[r2SCAN+U] MgAlVO4 [Imma]: minimum Al–O interatomic distance = 1.79 Å, minimum V–O interatomic distance = 1.98 Å, minimum Mg–O interatomic distance = 2.05 Å
[r2SCAN] Ni5Pt [Amm2]: worst-axis resistivity scaling figure of merit ρ0 × λ = 9.00 ×10⁻¹⁶ Ω m², current spin polarisation P = 49 %
[r2SCAN+rVV10] C8H12ClNO2 [Cc]: n(C 2p) per atom summed over filled states = 2.8, carbon 2p band centre (filled states only, valence band top at zero) = -4.24 eV, n(H 1s) per atom summed over filled states = 0.6, hydrogen 1s band centre (filled states only, valence band top at zero) = -5.45 eV, n(O 2p) per atom summed over filled states = 4.8, oxygen 2p band centre (filled states only, valence band top at zero) = -3.33 eV
[r2SCAN] Nb14MoIr [P4/mmm]: plasma frequency ωp = 6.59 eV, vF,rms = 5.54 ×10⁵ m/s, interconnect figure of merit ρλ = 6.87 ×10⁻¹⁶ Ω m², min. plasma freq. = 6.48 eV, maximum plasma frequency = 6.64 eV, ρλ product along the best axis = 6.72 ×10⁻¹⁶ Ω m²
[r2SCAN] Li2AgNpO6 [C2/m] (remark: Its Ag is formally divalent, but has no moment here. Opposed spins weren't tried, and may lie lower and have a far wider gap, so this state and its values may be false): n(O 2p) per atom summed over filled states = 4.6, oxygen 2p band centre (filled states only, valence band top at zero) = -2.44 eV
[r2SCAN] Ta4GaAl [P4/mcc]: abs. cross section per particle volume (small sphere in water, 400–700 nm) = 12 μm²/μm³, abs. cross section per particle volume (small sphere in water, 700–1350 nm) = 4.6 μm²/μm³
[HSE06] IrPTe [P2_1/c]: calculated minimum direct energy gap = 1.71 eV, calculated Eg (with SOC) = 1.24 eV, calculated lowest direct bandgap including spin-orbit interaction = 1.55 eV
[r2SCAN] Ba3IrZn2 [Pnma]: calculated band-gap energy = 0.0 eV